First-principles data

compound & symmetry & functional & lattice vibrational free energy at 50 K [meV per atom] & lattice vibrational free energy at 100 K [meV per atom] & lattice vibrational free energy at 200 K [meV per atom] & lattice vibrational free energy at 298 K [meV per atom] & lattice vibrational free energy at 600 K [meV per atom] & lattice vibrational free energy at 1000 K [meV per atom] \\
\hline
MnPdAs & P-62m & DFT (r2SCAN) & 22 & 16 & -11 & -48 & -208 & -479 \\
C10H14B2Cl4MnN2O4 & P-1 & r2SCAN+rVV10 & 192 & 190 & 183 & 172 & 115 & 2 \\